Task: estimate the DD-RSH-CAM result for an iridium-for-barium substitution (Ir_Ba) in tetragonal perovskite BaTiO₃ (remark: the perfect host is probably unstable at 0 K; this charge state isn't settled).
Answer: distance from the Ir atom to its nearest neighbour, O (charge +5) 1.74 Å, displacement of the Ir atom from the lattice site (charge +5) 1.03 Å, distance from the Ir atom to its nearest neighbour, O (charge +4) 1.70 Å, displacement of the Ir atom from the lattice site (charge +4) 0.98 Å, distance from the Ir atom to its nearest neighbour, O (charge +3) 1.90 Å and displacement of the Ir atom from the lattice site (charge +3) 0.97 Å

Q: What does DD-RSH-CAM give for an iridium-for-titanium substitution (Ir_Ti) in Pb₂ZrTiO₆ (space group R3m)?
A: The distance from the Ir atom to its nearest neighbour, O (charge +5) is 1.83 Å, the displacement of the Ir atom from the lattice site (charge +5) is 0.18 Å, the distance from the Ir atom to its nearest neighbour, O (charge +3) is 1.84 Å, the displacement of the Ir atom from the lattice site (charge +3) is 0.20 Å, the distance from the Ir atom to its nearest neighbour, O (charge +2) is 1.85 Å and the displacement of the Ir atom from the lattice site (charge +2) is 0.16 Å.